DFT results

Calculations on a sheet of InGaS$_{2}$ [R3m] (N = 2 layers) with PBE+D3(BJ) yield an energy of cleavage of 0.32 J/m2. With PBEsol, we obtain for B substituting for C in Zr2CS MAX phase [P63/mmc] (1 in 8) a unit-cell edge length a of 3.398 angstrom, a length of lattice vector c of 12.13 angstrom, an average of the 6 shortest interatomic distances from the doping site of 2.349 angstrom and a relative change in volume per atom of 0.744 %.